Calculated properties

the gas-phase ion-pair formation e⁻ + ZrCl3(OtBu) → ZrCl3⁻ + OtBu⁺ (rearranged) + e⁻ by B2GP-PLYP-D3(BJ)//ωB97X-D3(BJ) (remark: not checked against measurements; a ground state's spin is unsure; spin-contaminated) → thermochemical threshold at 0 K 9.85 eV
gas-phase dissociative ionization e⁻ + SiMe3(OEt) → SiMe3⁺ + OEt + 2 e⁻ by PBE0-D3(BJ)//ωB97X-D3(BJ) (remark: not checked against measurements; a structure keeps a stray imaginary mode) → thermochemical threshold at 0 K 10.95 eV
gas-phase ion-pair formation e⁻ + CF3C≡CF → C3F3⁺ + F⁻ + e⁻, parent molecule: tetrafluoropropyne by B2GP-PLYP-D3(BJ)//ωB97X-D3(BJ) (remark: not checked against measurements) → thermochemical threshold at 0 K 9.58 eV
gas-phase dissociative electron attachment e⁻ + BMe2(NEtMe) → BMe(NEtMe) + CH3⁻ by PBE0-D3(BJ)//ωB97X-D3(BJ) (remark: not checked against measurements) → thermochemical threshold at 0 K 4.28 eV
non-resonant production of the fragment ion pair Pt⁻ + CO⁺ by electron impact on gaseous Pt(CO) by ωB97M-V//ωB97X-D3(BJ) (remark: not checked against measurements; includes a large, rough spin-orbit shift) → thermochemical threshold at 0 K 15.00 eV
gas-phase ion-pair formation e⁻ + SiCl2(NCMe) → SiCl(NCMe)⁺ + Cl⁻ + e⁻, NCMe: acetonitrile by CCSD(T)//ωB97X-D3(BJ) (remark: not checked against measurements) → thermochemical threshold at 0 K 6.63 eV
the gas-phase dissociative electron attachment e⁻ + GeH2(OMe2) → GeH2⁻ + Me2O by B2GP-PLYP-D3(BJ)//ωB97X-D3(BJ) (remark: not checked against measurements) → thermochemical threshold at 0 K -0.29 eV
gas-phase ion-pair formation e⁻ + MoMeF3 → MoMeF2⁺ + F⁻ + e⁻ by PBE0-D3(BJ)//ωB97X-D3(BJ) (remark: not checked against measurements) → thermochemical threshold at 0 K 10.22 eV